Simulation summary

| Compound | Space group | Functional | Maximum atomic magnetic moment μ_max [μ_B] | Spontaneous magnetization [T] |
|---|---|---|---|---|
| Br6MoW | P-31m | r²SCAN+U+rVV10 | 2.23 | 0.00 |